Computed values

With r2SCAN+rVV10+SOC, we obtain for Si4H8N2S2 (space group No. 15) a formation energy of -0.2 eV/atom.

Calculations on B3N2P (space group No. 42) (external pressure of 3 GPa) with PBE0 yield an onset of strong absorption (10 per μm) of 3.908 eV, a reflectance at 589 nm of 18.33 %, a refractive index at 589 nm of 2.497, an extinction coefficient at 589 nm of 0.001, a refractive index at 193 nm of 1.857 and an extinction coefficient at 193 nm of 0.853.

With WC, we obtain for HgSnSTe (space group No. 123) a density of states within about 0.2 eV of the Fermi level of 0.253 states/eV per atom and a mean Fermi velocity of 7.506 10⁵ m/s.

Calculations on CrAg2 (space group No. 63) with r2SCAN (remark: not the ground state) yield a density of states within about 0.2 eV of the Fermi level of 0.428 states/eV per atom, a spin polarisation near the Fermi level of 12.87 % and a largest spin moment on one atom of 4.052 μB.

Calculations on MnAu5 (space group No. 59) (collinear AFM, moments changing sign from one (010) plane to the next) with r2SCAN yield a density of 16.69 g/cm³ and a mean distance to the nearest neighbour of 2.851 Å.

Calculations on C4HP5 (space group No. 14) with PBEsol+D3(BJ) (remark: doubtful: it includes the strain energy of another functional's geometry) yield a formation energy of 0.8 eV/atom.

With mBEEF, we obtain for MoPt2Al4 (space group No. 166) a theoretical band gap of 0.0 eV.

With rVV10, we obtain for InSbSe2 (space group No. 160) a lowest optical phonon at the zone centre (negative if imaginary) of 49.77 cm⁻¹.

With r2SCAN, we obtain for Pd5AuBi4 (space group Immm) (at 8 GPa) a lattice constant a of 3.784 Å, a lattice constant b of 8.680 Å, a lattice constant c of 12.15 Å, a density of 13.02 g/cm³, a mean distance to the nearest neighbour of 2.763 Å and a shortest distance from Pd to its first shell of neighbours of 2.705 Å.

Calculations on Sr2TiNbO6 (space group No. 225) with PET-OMat-S (machine-learned potential) yield a lowest optical phonon at the zone centre (negative if imaginary) of -88.94 cm⁻¹.

With r2SCAN+D3(BJ), we obtain for PtTa2Te6 (space group No. 12) a volume of 27 Å³/atom.

With MACE-MPA-0 (machine-learned potential), we obtain for ZnIn2GeO6 (space group P4/mmm) (remark: without LO-TO splitting) a highest zone-center phonon of 691 cm-1.

Calculations on PdAu2In (space group No. 156) (ε_[11-20] = -0.75%, uniaxial) with LDA yield a theoretical band gap of 0.0 eV.

With HSE06+D3, we obtain for AlSBr (space group No. 156) a density of 3.013 g/cm³, a mean distance to the nearest neighbour of 2.256 Å, a lattice constant a of 3.663 Å, a lattice constant c of 6.592 Å and a shortest distance from Al to another atom of 2.226 Å.

With rVV10, we obtain for C7H5N3S6 (space group No. 2) a lowest optical phonon at the zone centre (negative if imaginary) of 45.29 cm⁻¹.

Calculations on Mn4FePd3 (space group Pmmm) with BEEF-vdW yield a magnetic moment of 2.2 μB/atom.